1. isolated Co adatom on Cu(111) whose top layer contains In at a fraction of 1/4: r²SCAN+rVV10 (remark: not checked against measurements; a lower route may have been missed; the added element's arrangement is assumed) exchange diffusion barrier with a surface atom 0.946 eV
2. single Mo adatom on one layer of pseudomorphic Pt on W(110): r²SCAN+rVV10 (remark: not checked against measurements; a lower route may have been missed; functionals disagree on its spin; the added element's arrangement is assumed) exchange diffusion barrier with a surface atom 0.930 eV
3. a single W adatom on Ta(110) with In in a quarter of its top layer: RPBE (remark: not checked against measurements; the added element's arrangement is assumed) exchange diffusion barrier with a surface atom 0.861 eV
4. single rhodium atom on the (100) face of molybdenum: RPBE (remark: the same calculation in r2SCAN+rVV10 missed its lab check on barriers; probably depends on the cell's size) exchange diffusion barrier with a surface atom 0.973 eV
5. a single Ta adatom on Al(111): r²SCAN+rVV10 (remark: this method missed its lab check on barriers; a lower route may have been missed) exchange diffusion barrier with a surface atom 0.639 eV